Computed values

1. InGa3Tl4Se8 (space group P3m1, #156), on the lattice of InGa3Al4Se8: HSE06+D3 theoretical direct band gap 0.952 eV
2. C10H12O8 (space group P-1), at 1 GPa: r2SCAN50 theoretical direct band gap 7.811 eV
3. B5AlP5As (space group P3m1, #156), +1.5% uniaxial strain along [11-20]: HSE06 (remark: doubtful) theoretical direct band gap 1.820 eV
4. PZT 50/50 (space group P4/mmm, #123): HSE06 theoretical direct band gap 2.886 eV